* zinc-blende Ge0.5Si0.5 in F-43m, niobium-on-silicon substitution (Nb_Si): HSE displacement of Nb from the lattice site in charge state 0 0.19 Å
* ZnInGaO4 in R3m, Mn on Zn's site, ordered model, charge +1, 4 unpaired electrons, no free-carrier scattering, 1e20 defects/cm³, averaged over directions: HSE06 (partly with r2SCAN force constants) + T-matrix and Boltzmann transport (remark: the same calculation in r2SCAN missed its lab check on dopants that give free carriers; the defect's scattering is probably a little low; leaves out scattering by the defect's spin or reorientation; the real, disordered material conducts heat much less well; probably a little high, from the phonon mesh) κL reduction at 300 K 9.5 %, extra thermal resistivity at T = 300 K 4.3 m K/kW
* rearranged form of bare C54-TiSi2(001), after adsorbing 5.1 F per nm², removal of one surface atom as TiF(g), 1.57 nm² cell: r2SCAN+rVV10 (remark: not checked against measurements; a rebuilt layer, which a real surface needn't reach; an upper bound) energy required for removal at the least strongly held site found, any ligands being taken from the surface 5.75 eV
* GaN(10-10) slab, initially bare, with Cl surface coverage of 2.0 atoms per square nanometre, reaction HCl(g) → Cl(surface) + 1/2 H2(g), 0.99 nm² cell: RPBE//r2SCAN+rVV10 (remark: not checked against measurements) integral reaction energy at this coverage, averaged from zero coverage -0.25 eV
* ZrSiO4 in I41/amd, vacancy of Si, net spin 1 μB at charge -1 and 0 μB at charge -2, in a metastable form at charge -1: DD-r2SCAN (remark: one charge is never the lowest (negative U)) mass-weighted atomic displacement between the relaxed -1 and -2 charge states 4.11 amu^½ Å, largest shift in atomic position between the relaxed -1 and -2 charge states 0.36 Å
* Al3Ta in I4/mmm, interstitial N next to a vacancy of Ta, D022 structure: PBEsol + defect scattering theory (remark: not checked against measurements; only the initial slope, as a whole at.% may add far less; spin-orbit coupling would change it) Δρ0,avg/c in the dilute limit 107 μΩ cm per at.%
* titanium-doped silicon (Fd-3m) with a substitutional dopant concentration of 7.7×10²⁰ cm⁻³ (1.56 at.%), periodic array of neutral dopants, at the undoped r2SCAN lattice: r²SCAN mean linear strain ε_lin if the fixed-cell constraint were released 0.248 %, (Δa/a)/N_dopant 3.20 Å³
* 4H-SiC in P63mc, Cl on C's site next to Ti on Si's site, in its lowest form at each charge: HSE (remark: the spin is unsure; not checked against measurements) ΔE^f (q = +1, EF = Ev, hydrostatic, ΔV/V0 = -1.5%) 362 meV, ΔE^f (q = +1, EF = Ev, hydrostatic, ΔV/V0 = +1.5%) -357 meV, change in defect formation energy at -2% biaxial strain in the (001) plane for charge state +1, with the Fermi level at the VBM 1200 meV, change in defect formation energy at +2% biaxial strain in the (001) plane for charge state +1, with the Fermi level at the VBM -1051 meV, strain-induced shift in formation energy for the lowest-energy defect orientation, uniaxial stress along [100], -1% strain, q = +1, EF = E_VBM 262 meV, strain-induced shift in formation energy for the lowest-energy defect orientation, uniaxial stress along [100], +1% strain, q = +1, EF = E_VBM -210 meV
* tantalum boride (TaB2) in P6/mmm, interstitial fluorine atom (F_i), under 1 bar each of HF and H2, if no compound forms: r²SCAN (remark: not checked against measurements; the real crystal is probably full of vacancies, unlike this ideal one) base-10 logarithm of the solid solubility of fluorine at 100 °C in atoms per matrix atom -86.5, base-10 logarithm of the solid solubility of fluorine at 400 °C in atoms per matrix atom -50.1, base-10 logarithm of the solid solubility of fluorine at 800 °C in atoms per matrix atom -33.2
* a-In–Ga–Zn–O with cation ratio In:Ga:Zn = 1:3:6, O atom (bonded to 4 Zn; 3.20 Å from the defect) at interstitial H (charge +1; as a hydroxyl; nearest metals Zn at 2.3 Å, Zn at 2.4 Å, Zn at 2.8 Å, Zn at 2.9 Å and In at 2.9 Å): HSE06 on r2SCAN geometries (remark: such values missed their lab check; a learned potential made the glass) ¹⁷O QCC (C_Q) -1.06 MHz
* clean Mo(110) + 1.2 F/nm², recoil ejection of Mo from the surface, kick along the outward normal to the Mo atom, which has 10 Mo-Mo and 1 Mo-F bonds to the surface and lies 1.48 Å below the highest atom, 0.84 nm² cell at 0 K, one trajectory after a recoil of 8.21 eV: r2SCAN molecular dynamics net upward shift of the molybdenum atom 137.67 fs into the trajectory 3.53 Å, net upward shift of the molybdenum atom 176.9 fs into the trajectory 4.03 Å, net upward shift of the molybdenum atom 225.93 fs into the trajectory 4.53 Å
* amorphous indium-gallium oxide (1:1 In:Ga), O atom (neighbours Ga at 1.88 Å (which has 4 O), In at 2.08 Å (4 O), In at 2.13 Å (4 O); 2.35 Å from the defect) at an O vacancy (charge 0; the missing O was bonded to 3 In and 1 Ga; nearest metals In at 1.6 Å, In at 2.0 Å, Ga at 2.4 Å, In at 2.4 Å and In at 3.7 Å), 1 eV broadening, energy scale calibrated to ZnO's measured peak: r2SCAN with half a core hole (remark: not checked against measurements; a learned potential made the glass) O K-edge absorption cross section at the 1st of 2 peaks 1.08 Mb, X-ray absorption cross-section σ at the 2nd of 2 O K-edge peaks 0.89 Mb